Computed values

Sr₂Ba₂AsSbCl₂ (P2/m) by HSE06 → atomic volume 37 A^3/atom